Computed values

KUS2 in R-3m / r²SCAN+rVV10 / local magnetic moment on U: 2.52 μ_B
NaBi2NbO6 in P21/c / DFT-r2SCAN / magnitude of the Bi quadrupole coupling constant: 203 MHz / highest-frequency Bi NQR line: 33.5 MHz / V_zz(Nb): 2.24 ×10²¹ V/m² / Nb-site field-gradient asymmetry parameter: 0.18 / magnitude of the Nb quadrupole coupling constant: 17.3 MHz / highest-frequency Nb NQR line: 2.88 MHz
Cs3Er2I9 in P63/mmc / r²SCAN+rVV10 / energy spacing of the two uppermost valence bands: 0.00 eV
MgNi5As3 in Cmcm / DFT-r2SCAN / Ni 3d PDOS at E_F (states/eV/Ni atom): 0.54 / As 4s PDOS at E_F (states/eV/As atom): 0.041 / As 4p PDOS at E_F (states/eV/As atom): 0.34
NaEu(SO4)2 in P21/m / r²SCAN shifted to the HSE06 gap / static refractive index n(0): 1.69 / ε_∞: 2.85 / refractive index at 589 nm: 1.78 / birefringence Δn at long wavelengths: 0.133 / birefringence at 589 nm: 0.209 / photon energy at which the direct absorption coefficient reaches 1 μm⁻¹: 2.61 eV
Cs3ErY2Te6 in C2/m / r²SCAN+rVV10 / density of states effective mass for electrons: 1.2 m0 / effective density of states in the conduction band at 300 K: 3.3e+19 cm⁻³ / energy difference between the first and second conduction bands: 0.28 eV / m_h: 0.54 m0 / density-of-states mass m_d* for holes: 1.1 m0 / 300 K effective density of valence-band states N_V: 2.9e+19 cm⁻³
BaAl2H8 (barium tetrahydroaluminate) in R-3m / DFT-HSE06 / theoretical electronic band gap: 4.84 eV
Y3CSb in P4/mbm / DFT-r2SCAN / real part of the dielectric function at 633 nm: 1.0 / imaginary permittivity ε″ at 633 nm: 9.0
Nb2FeIn in P4/mmm / DFT-r2SCAN / per-atom electron population of the occupied Nb(4d) states: 4.3 / band center ε_4d − E_F of occupied Nb states: -2.08 eV / per-atom electron population of the occupied Fe(3d) states: 6.7 / band center ε_3d − E_F of occupied Fe states: -2.12 eV / per-atom electron population of the occupied In(5s) states: 1.0 / band center ε_5s − E_F of occupied In states: -6.33 eV
CoV5(PO4)6 in P1 / r²SCAN+U / V_zz(Co): 9.65 ×10²¹ V/m² / Co-site field-gradient asymmetry parameter: 0.23 / magnitude of the Co quadrupole coupling constant: 98.0 MHz / highest-frequency Co NQR line: 20.9 MHz
Heusler Co2VGa / DFT-r2SCAN / modulus of rigidity (G): 108 GPa / Young's modulus E: 276 GPa / negative ratio of transverse to axial strain: 0.28 / calculated density: 8.47 g cm⁻³ / bulk modulus of elasticity: 212 GPa / universal anisotropy index A^U: 0.87
CaGa2I6 in R3 / r²SCAN+rVV10 / B_0: 11 GPa